Computed values

Calculations on conduction-band electrons in α-V2Sr2O7 [P-1, No. 2] with HSE06 + SOC (remark: The electrons are so heavy that they may hop rather than move in bands, which the calculation assumes) yield a thermopower S with 1e+18 carriers/cm³ at 900 K of -813 uV/K, a thermopower S with 1e+19 carriers/cm³ at 900 K of -614 uV/K, a thermopower S with 1e+20 carriers/cm³ at 900 K of -416 uV/K and a thermopower S with 1e+21 carriers/cm³ at 900 K of -218 uV/K. With r2SCAN + SOC, we obtain for p-type carriers in rhombohedral ScYO3 [R-3, No. 148] a thermopower S with 1e+18 carriers/cm³ at 300 K of 817 uV/K, a thermopower S with 1e+19 carriers/cm³ at 300 K of 618 uV/K, a thermopower S with 1e+20 carriers/cm³ at 300 K of 420 uV/K and a thermopower S with 1e+21 carriers/cm³ at 300 K of 223 uV/K.